Task: estimate the DFT-PBEsol result for the Al-In compound AlIn (space group P4/mmm).
Answer: bulk modulus B 55 GPa

Q: What does PET-OMAD-S (machine-learned potential) give for Ga4AlP2As3 (space group Cm)?
A: The bulk modulus B is 71 GPa.

Q: What does Stillinger-Weber (force field) give for zinc cadmium mercury sulfide (Zn3CdHg2S6) (space group P1)?
A: The bulk modulus B is 70 GPa.

Q: What does SevenNet-0 (machine-learned potential) give for tetragonal tungstia (space group P4/nmm)?
A: The bulk modulus B is 191 GPa.
Experiment gives WO3 (P21/c) a bulk modulus of 27 GPa.